First-principles data

| Crystal | Functional | Remark | Forward barrier Ea,fwd, referenced to the adsorbed reactant [eV] |
|---|---|---|---|
| the reaction CHCHCHC* → CCHCHC* + H* on Ir(100) | RPBE//rev-vdW-DF2 | - | 0.59 |
| AlI4* → AlI3* + I* step on the (101) face of Al/Cu-terminated θ-CuAl2 | rev-vdW-DF2 | this method missed its lab check | 0.29 |